Ba5Se3STe (space group Cm) by DFT (r2SCAN) => hole mass (harmonic mean over directions) 0.543 m_e, energy of mixing from Ba5Se4Te and Ba5S4Te in the I4/m structure 2.639 meV/atom
K2CdGeSe3S (space group Cm) by hybrid DFT (HSE06) => hole mass (harmonic mean over directions) 0.896 m_e, energy of mixing from K2CdGeSe4 and K2CdGeS4 in the I-42m structure 2.726 meV/atom
InSb3Se6 (space group P21/m) by DFT (r2SCAN) (remark: doubtful) => hole mass (harmonic mean over directions) 0.726 m_e
Ba$_{4}$BiI$_{5}$ (space group Immm, No. 71) by DFT (r2SCAN) (remark: doubtful) => hole mass (harmonic mean over directions) 0.672 m_e
LiBa$_{4}$Bi$_{3}$O$_{12}$ (space group Im-3m, No. 229) by TASK (remark: doubtful) => hole mass (harmonic mean over directions) 1.292 m_e
TlBO3 (space group R-3c) by DFT (LDA) => hole mass (harmonic mean over directions) 1.352 m_e
InGa$_{3}$Se$_{3}$S (space group Pm, No. 6) by r2SCAN+D3(BJ) => hole mass (harmonic mean over directions) 0.322 m_e
Mg$_{2}$Cd$_{5}$HgS$_{8}$ (space group Fmm2, No. 42) by LAK => hole mass (harmonic mean over directions) 0.500 m_e
ZnS$_{2}$C$_{2}$O$_{6}$F$_{6}$ (space group R-3, No. 148), 2D sheet, 2 layers by DFT (LDA) => hole mass (harmonic mean over directions) 2.342 m_e
Ba3CaO4 (space group Pm-3m) by SCAN+rVV10 => hole mass (harmonic mean over directions) 0.899 m_e
InAl$_{2}$Ga$_{3}$Se$_{5}$S (space group Cm, No. 8) by mBJ => hole mass (harmonic mean over directions) 0.499 m_e
ZnCd$_{2}$Te$_{3}$ (space group Cmc2$_{1}$, No. 36) by DFT-PBEsol => hole mass (harmonic mean over directions) 0.188 m_e